First-principles data

According to rev-vdW-DF2 with spin-orbit coupling, a 3-layer stack of H-MoTe2 in AbA BcB AbA stacking (stacking read from the bottom up, capitals denote anions, electrostatically doped in a symmetric double-gate geometry, carrier temperature 300 K, ions clamped) (remark: not checked against measurements; rough if the carriers fill a light pocket) has a Fermi level minus the valence band maximum with 3×10¹³ holes per cm² of -8 meV, a Fermi level minus the valence band maximum with 1×10¹³ holes per cm² of 15 meV, a Fermi level minus the valence band maximum with 0.3×10¹³ holes per cm² of 41 meV, a Fermi level minus the conduction band minimum with 0.3×10¹³ electrons per cm² of -66 meV, a Fermi level minus the conduction band minimum with 1×10¹³ electrons per cm² of -33 meV and a Fermi level minus the conduction band minimum with 3×10¹³ electrons per cm² of 1 meV.
According to rev-vdW-DF2, a parallel bilayer of MoSe2 on WSe2 in AbA CaC stacking (sites lettered from the bottom, anions in capitals, strained to a common lattice, doped by two symmetric gates, carriers at 300 K, atoms held fixed) (remark: not checked against measurements; rough if the carriers fill a light pocket) has a Fermi level minus the valence band maximum with 3×10¹³ holes per cm² of -39 meV, a Fermi level minus the valence band maximum with 1×10¹³ holes per cm² of 8 meV, a Fermi level minus the valence band maximum with 0.3×10¹³ holes per cm² of 45 meV, a Fermi level minus the conduction band minimum with 0.3×10¹³ electrons per cm² of -72 meV, a Fermi level minus the conduction band minimum with 1×10¹³ electrons per cm² of -39 meV and a Fermi level minus the conduction band minimum with 3×10¹³ electrons per cm² of -4 meV.